Calculated properties

| Compound | Case | Functional | Remark | Result |
|---|---|---|---|---|
| bare NiAl(110) surface | surface Al atom (bonded to 6 Ni and 2 Al, and to O of the adsorbate; 0.2 Å above the adsorbate-free surface's top heavy atom) beside intact adsorbed acetic acid, coverage 1.08 per nm² | RPBE ΔSCF on r²SCAN+rVV10 geometries | its lab check passed, but had no case like this; at best metastable, as a reacted form is lower | Al 2p3/2 CLS relative to the substrate component 0.49 eV |
| F-terminated amorphous Al2O3 (7.2 F nm⁻²) | surface Al atom (bonded to F and 4 O, and to Cl of the adsorbate; 1.8 Å below the adsorbate-free surface's top heavy atom) beside intact adsorbed HCl, coverage 0.90 per nm² | r²SCAN ΔSCF on r²SCAN+rVV10 geometries | its lab check passed, but had no case like this; one small patch, and a learned potential made the glass; the surface is metastable, as it has a lower form; a bond of the surface opens | Al 2p3/2 CLS relative to the substrate component 0.75 eV; initial-state Al 2p3/2 chemical shift referenced to the substrate signal 0.64 eV; core-hole screening contribution to the Al 2p3/2 BE shift relative to the substrate signal 0.11 eV |
| α-cristobalite SiO2(101) surface with 4.9 single silanol groups per nm² | Al atom (bonded to 3 C, and to O of the surface) of intact adsorbed Al2Me6, coverage 0.61 per nm² | HSE06 ΔSCF on r²SCAN+rVV10 geometries | not checked against measurements; partly dissociated, with a bond stretched by over 18% | core-level Al 2p3/2 binding-energy shift (relative to Al bonded to 4 C in gaseous Al2Me6) -0.54 eV |
| bare AlN(10-10) | surface Al atom (bonded to 3 N, and to C of the adsorbate; 0.1 Å above the adsorbate-free surface's top heavy atom; one of 2 alike) beside reacted InMe3 (split into CH3In (on N) and 2 × CH3 (on Al)), coverage 1.08 per nm² | HSE06 ΔSCF on r²SCAN+rVV10 geometries | its lab check passed, but had no case like this; other products may be lower | Al 2p3/2 CLS relative to the substrate component 0.03 eV |
| bare RuAl(110) | Al atom (bonded to H and N, and to 2 Ru of the surface) of intact adsorbed AlH3(NMe3), coverage 1.00 per nm² | PBEsol ΔSCF on r²SCAN+rVV10 geometries | its lab check passed, but had no case like this; partly dissociated, with a bond stretched by over 18% | Al 2p3/2 CLS relative to the substrate component 1.04 eV |
| gaseous triisopropoxoaluminium (Al(OiPr)3) | Al atom (bonded to 3 O), isolated molecule | r²SCAN ΔSCF on r²SCAN+rVV10 geometries | its lab check passed, but lacked some of these elements | Al 2p3/2 core-level shift with respect to Al bound to 3 Cl atoms in gaseous AlCl3 -2.78 eV; ΔBE_initial(Al 2p3/2) vs. Al bonded to 3 Cl in AlCl3(g) -2.88 eV; final-state contribution to the Al 2p3/2 core-level shift relative to Al bonded to 3 Cl in gas-phase AlCl3 0.10 eV |